{"compound": "surface reaction CH3CH(CH3)CH(CH3)CH3_ads → CH3CH(CH3)C(CH3)CH3_ads + H_ads on single-crystal Ru(10-11)", "method": "harmonic transition-state theory on RPBE//rev-vdW-DF2", "log10 of the backward rate constant in s⁻¹ (300 °C, per site at unit coverages)": 7.9, "log10 of the reaction probability per collision from the gas (300 °C)": -15.5}
{"compound": "dissociation of adsorbed Ta(CH3)2Cl into adsorbed Ta(CH3)Cl and CH3 on the Si-terminated TaSi2(10-12) surface", "method": "harmonic transition-state theory on r2SCAN+rVV10//rev-vdW-DF2", "remark": "the same calculation in rev-vdW-DF2 missed its lab check on barriers", "log10 of the backward rate constant in s⁻¹ (300 °C, per site at unit coverages)": 0.5}
{"compound": "Al(CH3CH(CH2)CH3)Br* decomposition to AlBr* and CH3CH(CH2)CH3* on the Al termination of Al3Ta(110)", "method": "harmonic transition-state theory on r2SCAN+rVV10//rev-vdW-DF2", "remark": "the same calculation in rev-vdW-DF2 missed its lab check on barriers; the surface itself rearranges", "log10 of the backward rate constant in s⁻¹ (300 °C, per site at unit coverages)": 9.8}
{"compound": "the reaction CCHCHCHC* → CHCHCHC* + C* on Si/Ti-terminated C54-TiSi2(131) (axes a < b < c)", "method": "harmonic transition-state theory on r2SCAN+rVV10//rev-vdW-DF2", "remark": "the same calculation in rev-vdW-DF2 missed its lab check on barriers; the surface itself rearranges", "log10 of the backward rate constant in s⁻¹ (300 °C, per site at unit coverages)": -1.2}
{"compound": "Mo(NH)(CO)4* dissociation to Mo(CO)4* + NH* on β-Mo2N(001) (Mo/N termination)", "method": "harmonic transition-state theory on optB88-vdW//rev-vdW-DF2", "remark": "the same calculation in rev-vdW-DF2 missed its lab check on barriers; a bond is so stretched that an adsorbate may be little more than its pieces; a ligand is bound by another atom than usual", "log10 of the backward rate constant in s⁻¹ (300 °C, per site at unit coverages)": 7.2}
{"compound": "the reaction SiI2OCH3* → CH3O* + SiI2* on Si-terminated NbSi2(10-12)", "method": "harmonic transition-state theory on r2SCAN+rVV10//rev-vdW-DF2", "remark": "the same calculation in rev-vdW-DF2 missed its lab check on barriers; the surface itself rearranges", "log10 of the backward rate constant in s⁻¹ (300 °C, per site at unit coverages)": 6.3}
{"compound": "surface reaction between Al(CH3)3* and MoF6* giving Al(CH3)3F* and MoF5* on molybdenum (321)", "method": "harmonic transition-state theory on optB88-vdW//rev-vdW-DF2", "remark": "the same calculation in rev-vdW-DF2 missed its lab check on barriers; a bond is so stretched that an adsorbate may be little more than its pieces; only an estimate, as no saddle converged; a reactant or product has no intact minimum", "log10 of the backward rate constant in s⁻¹ (300 °C, per site at unit coverages)": -1.8}
{"compound": "Si3H8* → SiH3SiH2SiH2* + H* on the Si-terminated Mo5Si3(110) surface", "method": "harmonic transition-state theory on RPBE//rev-vdW-DF2", "remark": "a bond is so stretched that an adsorbate may be little more than its pieces; it probably has a faster way to split; no saddle, as the path falls straight to the products; a reactant or product has no intact minimum; further bonds break past the saddle", "log10 of the backward rate constant in s⁻¹ (300 °C, per site at unit coverages)": 8.9}
{"compound": "reaction cyclo[C(CCH2)CCHCHCH]* → cyclo[C(C)CCHCHCH]* + CH2* on Ni/Si-terminated NiSi(111)", "method": "harmonic transition-state theory on optB88-vdW//rev-vdW-DF2", "remark": "the same calculation in rev-vdW-DF2 missed its lab check on barriers; the surface itself rearranges; the barrier may be too low, as DFT didn't follow the whole path", "log10 of the backward rate constant in s⁻¹ (300 °C, per site at unit coverages)": 1.9}
{"compound": "the reaction Al(CH3)3* + WCl5* → Al(CH3)3Cl* + WCl4* on W(110)", "method": "harmonic transition-state theory on RPBE//rev-vdW-DF2", "remark": "a bond is so stretched that an adsorbate may be little more than its pieces; only an estimate, as no saddle converged", "log10 of the backward rate constant in s⁻¹ (300 °C, per site at unit coverages)": 3.2}
{"compound": "dissociation of adsorbed CN into C and N adatoms on Rh(111) with 4.0 preadsorbed C atoms per nm²", "system": "periodic surface cell of 1.01 square nanometres", "method": "harmonic transition-state theory on rev-vdW-DF2", "remark": "this method missed its lab check on clean surfaces' barriers", "log10 of the backward rate constant in s⁻¹ (300 °C, per site at unit coverages)": -0.1}
{"compound": "the reaction Al(N(CH3)2)* + H* → Al* + HN(CH3)2* on Al-terminated Al3Ti(110)", "method": "harmonic transition-state theory on RPBE//rev-vdW-DF2", "remark": "the saddle is only one stage's, and another may be higher; DFT didn't follow the whole path", "log10 of the backward rate constant in s⁻¹ (300 °C, per site at unit coverages)": 3.9}